DFT results

At the r2SCAN+rVV10 level, the reaction Ru(CO)3(tmm·H)* + H2 → Ru(CO)2(tmm·H)(H2)* + CO on amorphous SiO₂ surface with 4.1 OH groups per nm² after Ru(tmm)(CO)₃ reacts with O-H* to form O-Ru(CO)₃(tmm·H)* (1.45 nm² periodic slab model) (remark: not checked against measurements; a lower path may exist; one patch of a glass that a learned potential made; the ligand could probably leave far faster unaided; the slab has a lower form) shows a surface reaction barrier starting from the adsorbed state of 1.53 eV and a transition-state energy relative to the separated reactants of 1.43 eV.

According to HSE06-D3(BJ)//r2SCAN+rVV10 with a CCSD(T) cluster correction, the reaction CH3* + H* → CH4(g) (recombinative desorption) at neighbouring atoms of two dimers in one row (Ge-CH3 and Ge-H) on Si(001)-(2×1) with all other surface sites capped by H (2.36 nm² simulation cell) (remark: r2SCAN+rVV10 missed its lab check on barriers; a state with two lone dangling bonds may have a lower, spin-polarized form) has an activation barrier from the start of the path of 2.87 eV.

At the ωB97M-V//r2SCAN+rVV10 level, the reaction HfI4 → HfI3* + I* on amorphous Si₃N₄ with 4.3 NH₂ and 4.3 NH per 100 Å² of surface (1.16 nm² periodic slab model) (remark: r2SCAN+rVV10 missed its lab check on barriers; includes a surface proton's move; its edge-sharing tetrahedra may be unusually reactive; one patch of a glass that a learned potential made; the saddle may be that of another motion; the slab has a lower form) shows a surface reaction barrier starting from the adsorbed state of 1.86 eV.

At the r2SCAN+rVV10 level, the reaction PH2* → PH* + H* (decomposition of an adsorbed fragment; the group's H moves to a surface Si atom that is two bonds from its site) at two neighbouring atoms of a step's edge (Si-PH2 and bare Si) on otherwise H-terminated 4H-SiC(0001̄) with bilayer steps (2.62 nm² simulation cell) (remark: this method missed its lab check on barriers) shows a reaction barrier of 0.40 eV and an E_a,rev of 0.68 eV.

At the r2SCAN+rVV10 level, the etch step (*Si)2CF2 + HF(g) → (*Si)CHF2 + *SiF (HF breaking the C-Si back bond; once the site has reacted with 1 F2; C in place of the reacting Si atom) on dimerized Si(100)-(2×1) with one terminal Si-F bond per dimer atom (lateral cell size: 1.18 nm²) (remark: this method missed its lab check on barriers) shows an E_act (adsorbed reactants → TS) of 2.08 eV, a transition-state energy relative to the separated reactants of 1.73 eV, an E_a,rev of 2.98 eV and an overall barrier height (largest energy of any state relative to any preceding state) of 2.08 eV.

At the ωB97M-V//r2SCAN+rVV10 level, the etch step HF(g) → F (on 1 In) + H (on 1 O) (HF splitting its H-F bond, starting over Zn and O) on amorphous InGaZnO₄ surface with an OH density of 6.9 nm⁻² (in-plane supercell area: 1.16 nm2) (remark: not checked against measurements; one patch of a glass that a learned potential made; the surface is metastable, as it has a lower form) shows an E(TS) − E(adsorbed state) of 0.22 eV, a transition-state energy relative to the separated reactants of -0.53 eV and a reverse reaction barrier of 0.19 eV.

At the rev-vdW-DF2//r2SCAN+rVV10 level, the reaction MoF6 → MoF6* (between the inhibitors) at a full inhibitor layer of acetylacetone (enol) (bound by Hacac → C5H7O2* + ½ H2; 2.7 per nm²) on bare W(110) (1.48 nm² cell) (remark: not checked against measurements; the adsorbed precursor is ionized, so this holds only at about one per cell; the inhibitors move aside, over an unknown barrier; the top may be a constrained point on the way into the layer) shows a surface reaction barrier starting from the adsorbed state of 0.86 eV.

At the PBE0-D3(BJ) on r2SCAN+rVV10 geometries level, the reaction Si-O + HF → Si-F + H-O of one molecule with one Si-O bond in a-SiOₓ (x = 1.5, Si₄₄O₆₆ model) (for the bond with the lowest-energy transition state found) (remark: barely checked against measurements; the glass is a bond-switching model; probably about 0.2 eV too low, to judge by coupled cluster on molecules) shows a reaction barrier measured from the molecule's most stable state beside the bond of 0.78 eV.

At the optB88-vdW//r2SCAN+rVV10 level, the reaction O-H* + Hf(OtBu)4 → O-Hf(OtBu)3* + tBuOH (Hf(OtBu)4 = tetrakis(tert-butoxo)hafnium) at a full inhibitor layer of butylphosphonic acid (bound by BuPO3H2 + OH* → PC4H10O3* + H2O; 3.3 per nm²), less one molecule per cell, on amorphous HfO₂ surface with an OH density of 6.7 nm⁻² (1.19 nm² periodic slab model) (remark: not checked against measurements; a surface atom is drawn up, over an unknown barrier; an unconfirmed saddle; crowded by its periodic images; one patch of a glass that a learned potential made) shows a surface reaction barrier starting from the adsorbed state of 0.93 eV.

At the r2SCAN+rVV10 level, the reaction Mo(cht)(CO)2* + H2 → MoH(CO)2(cht·H)* on amorphous Al2O3 with 7.2 OH per nm², carrying the product of Mo(cht)(CO)3 → Mo(cht)(CO)2* + CO (1.11 nm² periodic slab model) (remark: not checked against measurements; a higher saddle may lie on the way; one patch of a glass that a learned potential made; the slab has a lower form) shows a surface reaction barrier starting from the adsorbed state of 1.22 eV and a transition-state energy relative to the separated reactants of 1.08 eV.

According to r2SCAN+rVV10, the reaction H2S(g) → SH* + H* (dissociative adsorption; SH goes to the In atom and H to the P atom) at the two atoms of one dimer (bare In and bare P) on clean mixed-dimer InP(001)-(2×4) surface (2.77 nm² simulation cell) (remark: this method missed its lab check on barriers) has a barrier height referenced to the adsorbed state of 0.27 eV, a transition-state energy relative to the separated reactants of -0.25 eV and an E_a,rev of 0.91 eV.

At the HSE06-D3(BJ)//r2SCAN+rVV10 level, the reaction O-H* + ZrCl4 → O-ZrCl3* + HCl (first ligand exchange) on Ge(100)-(2×1) with 0.5 ML OH and 0.5 ML H, one of each per dimer, every OH on the same side of the dimer row (1.28 nm² simulation cell) (remark: r2SCAN+rVV10 missed its lab check on barriers) shows a barrier height referenced to the adsorbed state of 0.89 eV, a transition-state energy relative to the separated reactants of -0.85 eV, a reverse reaction barrier relative to the adsorbed product state of 0.10 eV and an energetic span of the reaction path, desorption included (largest rise from any state to a later one) of 0.91 eV.

According to HSE06-D3(BJ)//r2SCAN+rVV10, the reaction O-H* + MoCl5 → O-MoCl4* + HCl (with that O pulled off the surface) on amorphous MoO3 with 4.1 OH per nm² (a model of molybdenum's native oxide) (1.46 nm² cell) (remark: r2SCAN+rVV10 missed its lab check on barriers; from a constrained structure, not a true saddle; one patch of a glass that a learned potential made) has a surface reaction barrier starting from the adsorbed state of 0.83 eV and a transition-state energy relative to the separated reactants of -0.12 eV.

According to HSE06-D3(BJ)//r2SCAN+rVV10, the ligand transfer F* + SiBr4 → Br* + SiFBr3, which hands Br to a top Zn atom (originally bonded to 4 F and 1 O) on F-terminated wurtzite ZnO(101̄0) with 11.9 F/nm² (in-plane supercell area: 1.34 nm2) (remark: r2SCAN+rVV10 missed its lab check on barriers; the surface is metastable, as it has a lower form) has an E(TS) − E(adsorbed state) of 0.43 eV, a transition-state energy relative to the separated reactants of -0.24 eV, an activation energy of the reverse reaction, measured from the adsorbed products of 1.63 eV and an effective barrier including desorption, defined as the largest rise from any state to a later state of 0.61 eV.

At the r2SCAN+rVV10 level, the ligand transfer O* + SO2Cl2 → O-SO2Cl* + Cl*, which hands Cl to a top Sn atom (originally bonded to 5 O) on clean rutile SnO₂(110) surface (in-plane supercell area: 1.29 nm2) (remark: not checked against measurements; a higher saddle may lie on the way; sensitive to the slab's thickness; the barrier may be largely the molecule's release from another site) shows an E(TS) − E(adsorbed state) of 1.20 eV, a transition-state energy relative to the separated reactants of -0.04 eV, a reverse reaction barrier of 2.45 eV and a highest overall barrier between any state and a later state on the energy profile of 1.20 eV.

At the rev-vdW-DF2//r2SCAN+rVV10 level, the reaction O-H* + MoF6 → O-MoF5* + HF (with that O pulled off the surface in the product's settled form) on amorphous TiO₂ surface with an OH density of 4.1 nm⁻² (1.46 nm² periodic slab model) (remark: r2SCAN+rVV10 missed its lab check on barriers; a higher saddle may lie on the way; an unconfirmed saddle; one patch of a glass that a learned potential made) shows a surface reaction barrier starting from the adsorbed state of 0.60 eV and a transition-state energy relative to the separated reactants of -0.02 eV.

At the rev-vdW-DF2//r2SCAN+rVV10 level, the reaction [C4H9O3P]H* + Ru(EtCp)2 → [C4H9O3P]Ru(EtCp)* + EtCpH (Ru(EtCp)2 = bis(ethylcyclopentadienyl)ruthenium) at a full inhibitor layer of butylphosphonic acid (bound by BuPO3H2 + OH* → PC4H10O3* + H2O; 5.6 per nm²) on OH-covered Cu₂O(100) (5.6 bridging OH per nm²), a model for native Cu oxide (1.43 nm² periodic slab model) (remark: not checked against measurements; a surface atom is drawn up, over an unknown barrier; crowded by its periodic images; from a constrained structure, not a true saddle) shows a surface reaction barrier starting from the adsorbed state of 8.49 eV.